Task: estimate the r2SCAN+rVV10 result for one NH3 molecule in Si4O5N2 in non-crystalline form (at rest in the lowest-energy site of one cell, centered 2.41 Å from the nearest atom of the pristine glass, shortest contact H–O 1.53 Å) (remark: a learned potential made the glass; bonds of the glass change).
Answer: overall charge on the molecule by Bader partitioning 0.01 e, longest molecular bond length 1.050 Å, maximum displacement d_max of any glass atom 0.93 Å and strain energy of the glass network 1.99 eV

Q: What does r2SCAN+rVV10 give for one Cl2 molecule in hydrogenated a-SiCN containing 39 atom % H (Si36N22C28H54 supercell) (at rest in the lowest-energy site of one cell, centered 2.85 Å from the nearest atom of the pristine glass, shortest contact Cl–H 2.44 Å) (remark: the glass is a bond-switching model; for the intact gas, which may also react with the glass)?
A: The overall charge on the molecule by Bader partitioning is -0.06 e, the intramolecular bond length is 1.999 Å, the maximum displacement d_max of any glass atom is 0.62 Å and the strain energy of the glass network is 0.05 eV.

Task: estimate the r2SCAN+rVV10 result for one H2O molecule in a-SiO2 with OH:Si = 1:6 (Si36O75H6 cell) (guest at the saddle point in one glass model's migration bottleneck, inside a ring with 12 Si and 12 O members, centred 2.13 Å from the nearest atom before gas insertion, tightest contact H to O 1.93 Å) (remark: the glass is a bond-switching model; a lower path may be missing).
Answer: overall charge on the molecule by Bader partitioning 0.01 e, longest molecular bond length 0.970 Å, maximum displacement d_max of any glass atom 1.62 Å and strain energy of the glass network 0.56 eV

Q: What does r2SCAN+rVV10 give for one triplet O2 molecule in a-SiOCN (11 at.% H, Si40O40N18C10H14 supercell) (at rest in the lowest-energy site of one cell, centered 2.95 Å from the nearest atom of the pristine glass, shortest contact O–H 2.54 Å) (remark: the glass is a bond-switching model; the search can miss sites where the gas takes an electron or reacts)?
A: The overall charge on the molecule by Bader partitioning is -0.03 e, the guest-to-free-molecule spin moment ratio is 0.99, the intramolecular bond length is 1.225 Å, the maximum displacement d_max of any glass atom is 0.15 Å and the strain energy of the glass network is 0.00 eV.

Q: What does r2SCAN+rVV10 give for one CO2 molecule in BPSG dielectric containing three boron and two phosphorus atoms per 14 silicon atoms (represented by Si28B6P4O75) (at rest in the deepest energy well of a single cell, centered 2.8 Å from the closest atom of the undisturbed matrix, with a closest O–O contact of 2.78 Å) (remark: the glass is a bond-switching model)?
A: The overall charge on the molecule by Bader partitioning is -0.03 e, the longest molecular bond length is 1.168 Å, the maximum displacement d_max of any glass atom is 0.29 Å and the strain energy of the glass network is 0.08 eV.

Q: What does r2SCAN+rVV10 give for one triplet O2 molecule in hydrogenated amorphous silicon carbide (a-SiC:H, 42 at.% H, Si40C44H60 cell) (at rest in the lowest-energy site of one cell, centered 2.24 Å from the nearest atom of the pristine glass, shortest contact O–H 2.42 Å) (remark: the glass is a bond-switching model; the search can miss sites where the gas takes an electron or reacts)?
A: The overall charge on the molecule by Bader partitioning is -0.06 e, the guest-to-free-molecule spin moment ratio is 0.98, the intramolecular bond length is 1.228 Å, the maximum displacement d_max of any glass atom is 0.20 Å and the strain energy of the glass network is 0.02 eV.

Q: What does r2SCAN+rVV10 give for one NO molecule in carbon-bridged OSG (SiCOH) with bridging CH2:O = 1:3 (model Si32C16O48H32) (at rest in the lowest-energy site of one cell, centered 2.59 Å from the nearest atom of the pristine glass, shortest contact O–H 2.57 Å) (remark: the glass is a bond-switching model; the search can miss sites where the gas takes an electron or reacts; a lower site may be missing)?
A: The overall charge on the molecule by Bader partitioning is -0.01 e, the guest-to-free-molecule spin moment ratio is 0.99, the intramolecular bond length is 1.166 Å, the maximum displacement d_max of any glass atom is 0.05 Å and the strain energy of the glass network is 0.00 eV.

Task: estimate the r2SCAN+rVV10 result for one H2O molecule in SiO2 in non-crystalline form (guest at the saddle point in one glass model's migration bottleneck, inside a ring with 8 Si and 8 O members, centred 2.16 Å from the nearest atom before gas insertion, tightest contact H to O 2.00 Å) (remark: a learned potential made the glass).
Answer: overall charge on the molecule by Bader partitioning 0.00 e, longest molecular bond length 0.965 Å, maximum displacement d_max of any glass atom 0.43 Å and strain energy of the glass network 0.46 eV

Q: What does r2SCAN+rVV10 give for one N2 molecule in PSG with a 1:8 P:Si atomic ratio (modeled as Si32P4O74) (at rest in the lowest-energy site of one cell, centered 3.21 Å from the nearest atom of the pristine glass, shortest contact N–O 3.08 Å) (remark: the glass is a bond-switching model)?
A: The overall charge on the molecule by Bader partitioning is -0.01 e, the intramolecular bond length is 1.112 Å, the maximum displacement d_max of any glass atom is 0.04 Å and the strain energy of the glass network is 0.00 eV.

Q: What does r2SCAN+rVV10 give for one triplet O2 molecule in low-k organosilicate glass (SiCOH) with a 1:1 CH3:Si ratio (Si22C22O33H66 supercell) (at the transition state in the bottleneck of one simulation cell, centered 1.19 Å from the nearest atom of the unperturbed glass, shortest contact O···H 2.53 Å) (remark: the glass is a bond-switching model; the search can miss sites where the gas takes an electron or reacts; what the saddle joins is unconfirmed; one of the path's saddles is unconfirmed, so the barrier may be too low; the top is approximate, as no saddle converged)?
A: The overall charge on the molecule by Bader partitioning is -0.02 e, the guest-to-free-molecule spin moment ratio is 0.99, the intramolecular bond length is 1.225 Å, the maximum displacement d_max of any glass atom is 2.28 Å and the strain energy of the glass network is 0.29 eV.

Q: What does r2SCAN+rVV10 give for one NH3 molecule in hydrogenated amorphous carbon with 36 atomic percent hydrogen (simulated as C96H54) (at rest in the deepest energy well of a single cell, centered 2.31 Å from the closest atom of the undisturbed matrix, with a closest H–H contact of 2.04 Å) (remark: the glass is a bond-switching model; for the intact gas, which may also react with the glass)?
A: The overall charge on the molecule by Bader partitioning is -0.01 e, the longest molecular bond length is 1.022 Å, the maximum displacement d_max of any glass atom is 0.11 Å and the strain energy of the glass network is 0.02 eV.

Task: estimate the r2SCAN+rVV10 result for one triplet O2 molecule in amorphous porous organosilicate (SiCOH) with a 2:3 molar ratio of methyl groups to silicon (Si27C18O45H54 structural model) (at rest in the lowest-energy site of one cell, centered 2.64 Å from the nearest atom of the pristine glass, shortest contact O–H 2.70 Å) (remark: the glass is a bond-switching model; the search can miss sites where the gas takes an electron or reacts).
Answer: overall charge on the molecule by Bader partitioning -0.02 e, guest-to-free-molecule spin moment ratio 0.99, intramolecular bond length 1.225 Å, maximum displacement d_max of any glass atom 0.16 Å and strain energy of the glass network 0.01 eV

Task: estimate the r2SCAN+rVV10 result for one N2 molecule in fluorinated silica glass (SiOF) at 7 at.% F (simulated as Si36F8O68) (at rest in the lowest-energy site of one cell, centered 3.06 Å from the nearest atom of the pristine glass, shortest contact N–F 3.04 Å) (remark: the glass is a bond-switching model).
Answer: overall charge on the molecule by Bader partitioning 0.00 e, intramolecular bond length 1.111 Å, maximum displacement d_max of any glass atom 0.05 Å and strain energy of the glass network 0.00 eV

Task: estimate the r2SCAN+rVV10 result for one H2 molecule in amorphous Al2SiO5 (at one cell's lowest site, centred 2.37 Å from the nearest atom of the undisturbed glass, closest contact H to O 2.27 Å, at rest) (remark: a learned potential made the glass).
Answer: overall charge on the molecule by Bader partitioning 0.00 e, intramolecular bond length 0.756 Å, maximum displacement d_max of any glass atom 0.05 Å and strain energy of the glass network 0.03 eV

Task: estimate the r2SCAN+rVV10 result for one H2O molecule in a-SiBCN (8 at.% H, Si28B24N54C8H10 supercell) (at rest in the lowest-energy site of one cell, centered 1.93 Å from the nearest atom of the pristine glass, shortest contact H–N 1.58 Å) (remark: the glass is a bond-switching model; for the intact gas, which may also react with the glass).
Answer: overall charge on the molecule by Bader partitioning -0.11 e, longest molecular bond length 1.038 Å, maximum displacement d_max of any glass atom 0.25 Å and strain energy of the glass network 0.53 eV

Q: What does r2SCAN+rVV10 give for one H2 molecule in TiO2 in non-crystalline form (guest at the saddle point in one glass model's migration bottleneck, inside a ring with 5 Ti and 5 O members, centred 1.83 Å from the nearest atom before gas insertion, tightest contact H to O 1.97 Å) (remark: a learned potential made the glass; for the intact gas, which may also react with the glass)?
A: The overall charge on the molecule by Bader partitioning is -0.03 e, the intramolecular bond length is 0.737 Å, the maximum displacement d_max of any glass atom is 0.37 Å and the strain energy of the glass network is 0.49 eV.